Calculated properties

1. Ga<sub>2</sub>MgCa<sub>5</sub> [Fmmm], Sr<sub>Ca</sub> defect (14-fold site), 1 in 20: DFT-PBEsol near-Fermi-level density of states (DOS, window half-width ≈ 0.4 eV) 0.915 states/eV per atom
2. Zn<sub>2</sub>Cu<sub>3</sub>Mg [P6<sub>3</sub>/mmc]: HSE03 near-Fermi-level density of states (DOS, window half-width ≈ 0.4 eV) 0.211 states/eV per atom
3. AgIn [Pmma]: vdW-DF-cx near-Fermi-level density of states (DOS, window half-width ≈ 0.4 eV) 0.291 states/eV per atom
4. Pt<sub>2</sub>NbTaSi<sub>2</sub> [Pmn2<sub>1</sub>]: DFT-PBEsol near-Fermi-level density of states (DOS, window half-width ≈ 0.4 eV) 0.548 states/eV per atom, ΔE<sub>mix</sub> vs. Pnma NbPtSi and Pnma TaPtSi -2.001 meV/atom
5. Ga<sub>2</sub>NiFe [P4/mmm], Al<sub>Ga</sub> defect, 1 in 16: r2SCAN+rVV10 near-Fermi-level density of states (DOS, window half-width ≈ 0.4 eV) 0.448 states/eV per atom
6. AlTi<sub>3</sub>C [R-3m], S<sub>C</sub> defect, 1 in 7: DFT-PBEsol near-Fermi-level density of states (DOS, window half-width ≈ 0.4 eV) 0.790 states/eV per atom
7. Ti2Al [Pnma]: DFT-PBEsol near-Fermi-level density of states (DOS, window half-width ≈ 0.4 eV) 1.007 states/eV per atom
8. ordered In<sub>0.6</sub>Al<sub>0.4</sub>As [C2/m], V<sub>As</sub><sup>0</sup> defect (site 1 of 3), 30-atom cell: DFT (r2SCAN) near-Fermi-level density of states (DOS, window half-width ≈ 0.4 eV) 0.311 states/eV per atom
9. NiIrSe<sub>4</sub> [C2/m], S<sub>Se</sub> defect (next to 2 Ir and 1 Ni), 1 in 24: HSE06+D3(BJ) near-Fermi-level density of states (DOS, window half-width ≈ 0.4 eV) 0.258 states/eV per atom
10. Bi<sub>8</sub>In<sub>7</sub>Hf [C2], far pair: hybrid DFT (HSE06) near-Fermi-level density of states (DOS, window half-width ≈ 0.4 eV) 0.406 states/eV per atom
11. MoW<sub>2</sub>NbTe<sub>8</sub> [P3m1], Mo<sub>W</sub><sup>0</sup> defect (site 1 of 2), 36-atom cell: rVV10 near-Fermi-level density of states (DOS, window half-width ≈ 0.4 eV) 0.347 states/eV per atom
12. ordered FeS<sub>0.5</sub>Se<sub>0.5</sub> [P4mm]: r2SCAN-L near-Fermi-level density of states (DOS, window half-width ≈ 0.4 eV) 0.688 states/eV per atom
13. Rh2InP [Pmmn], neutral In vacancy, 32-atom cell: DFT (r2SCAN) near-Fermi-level density of states (DOS, window half-width ≈ 0.4 eV) 0.344 states/eV per atom
14. In<sub>7</sub>N<sub>6</sub>As [P1]: hybrid DFT (HSE06) near-Fermi-level density of states (DOS, window half-width ≈ 0.4 eV) 0.044 states/eV per atom
15. Ag<sub>3</sub>Au<sub>13</sub> [Amm2], V<sub>Au</sub><sup>0</sup> defect (site 1 of 7), 32-atom cell: DFT-PBEsol near-Fermi-level density of states (DOS, window half-width ≈ 0.4 eV) 0.275 states/eV per atom
16. In<sub>3</sub>Au<sub>2</sub>CoNi<sub>4</sub> [Pm]: optB88-vdW near-Fermi-level density of states (DOS, window half-width ≈ 0.4 eV) 0.850 states/eV per atom, electron spin polarization in an energy window around E<sub>F</sub> -31.66 %, largest on-site spin moment 1.560 μB
17. Mn2Zn5Ga [Pbam]: DFT-PBEsol near-Fermi-level density of states (DOS, window half-width ≈ 0.4 eV) 0.461 states/eV per atom, electron spin polarization in an energy window around E<sub>F</sub> -8.83 %, largest on-site spin moment 2.693 μB
18. AuYSi [P31m], V<sub>Y</sub><sup>0</sup> defect, 27-atom cell: DFT (LDA) near-Fermi-level density of states (DOS, window half-width ≈ 0.4 eV) 0.366 states/eV per atom
19. Al<sub>2</sub>Nb<sub>7</sub>HfC<sub>6</sub> [P3m1]: DFT (LDA) near-Fermi-level density of states (DOS, window half-width ≈ 0.4 eV) 0.253 states/eV per atom
20. ordered Ta<sub>0.5</sub>Nb<sub>0.5</sub>W [P4/mmm], Zr<sub>Nb</sub> defect, 1 in 8: r2SCAN-L near-Fermi-level density of states (DOS, window half-width ≈ 0.4 eV) 0.832 states/eV per atom
21. Cu4Ge2S2TeSe3 [P1]: DFT-PBEsol near-Fermi-level density of states (DOS, window half-width ≈ 0.4 eV) 0.279 states/eV per atom, ΔE<sub>mix</sub> vs. Imm2 Cu<sub>2</sub>GeSSe<sub>2</sub> and Imm2 Cu<sub>2</sub>GeSTe<sub>2</sub> 7.359 meV/atom
22. FeAlSi [I4mm]: HSE12s near-Fermi-level density of states (DOS, window half-width ≈ 0.4 eV) 0.199 states/eV per atom, electron spin polarization in an energy window around E<sub>F</sub> 5.61 %, largest on-site spin moment 1.799 μB
23. Zn<sub>5</sub>Au<sub>2</sub>Ca [Immm], C<sub>i</sub><sup>0</sup> defect, 24-atom cell: vdW-DF-C09 near-Fermi-level density of states (DOS, window half-width ≈ 0.4 eV) 0.328 states/eV per atom
24. Al<sub>4</sub>CuNi<sub>2</sub>Pt [Pmmm], Fe<sub>Ni</sub> defect (site 2 of 2), 1 in 8: hybrid DFT (HSE06) near-Fermi-level density of states (DOS, window half-width ≈ 0.4 eV) 0.257 states/eV per atom, electron spin polarization in an energy window around E<sub>F</sub> -2.40 %, total magnetic moment per cell 1.721 μB, largest on-site spin moment 2.064 μB
25. PtMo<sub>12</sub>Si<sub>3</sub> [Pmmm], V<sub>Mo</sub><sup>0</sup> defect (site 4 of 5), 32-atom cell: r2SCAN+SOC near-Fermi-level density of states (DOS, window half-width ≈ 0.4 eV) 0.603 states/eV per atom
26. TiCu2Al [Fm-3m], Cd substituting for Al, 1 in 8: optB88-vdW near-Fermi-level density of states (DOS, window half-width ≈ 0.4 eV) 0.456 states/eV per atom
27. GaInNb<sub>4</sub>B<sub>2</sub> [P-6m2], Ga<sub>In</sub><sup>0</sup> defect, 32-atom cell: hybrid DFT (HSE06) near-Fermi-level density of states (DOS, window half-width ≈ 0.4 eV) 0.246 states/eV per atom
28. ordered AlP<sub>0.5</sub>As<sub>0.5</sub> [R-3m], Sb<sub>As</sub> defect, 12.5% Sb: DFT (r2SCAN) near-Fermi-level density of states (DOS, window half-width ≈ 0.4 eV) 0.278 states/eV per atom
29. Zn<sub>8</sub>Ni<sub>8</sub>AuPd<sub>15</sub> [F-43m]: DFT (r2SCAN) near-Fermi-level density of states (DOS, window half-width ≈ 0.4 eV) 0.663 states/eV per atom, electron spin polarization in an energy window around E<sub>F</sub> -63.53 %, largest on-site spin moment 0.833 μB
30. Co<sub>4</sub>LaCa [F-43m], Sr<sub>Ca</sub> defect, 1 in 4: SOGGA near-Fermi-level density of states (DOS, window half-width ≈ 0.4 eV) 1.360 states/eV per atom, electron spin polarization in an energy window around E<sub>F</sub> -54.61 %, total magnetic moment per cell 13.17 μB, largest on-site spin moment 0.985 μB
31. Ta6NbWC8 [Immm], neutral Ta vacancy (site 3 of 3), 32-atom cell: DFT-PBEsol near-Fermi-level density of states (DOS, window half-width ≈ 0.4 eV) 0.320 states/eV per atom
32. δ-Cr, Co<sub>Cr</sub> defect (12-fold site), 1 in 32: hybrid DFT (HSE06) near-Fermi-level density of states (DOS, window half-width ≈ 0.4 eV) 0.471 states/eV per atom